DFT results

formula & space group & case & method & remark & g(E$_F$), electronic density of states per atom at the Fermi level [states/(eV atom)] \\
\hline
CuAl$_2$ & No. 140 & unsupported nanowire of diameter 1.35 nm with its axis along [100], made, Al$_{40}$Cu$_{20}$ per period, 60 atoms in total & PBEsol on rescaled r2SCAN geometries & partly reconstructed from the ideal cut & 0.465 \\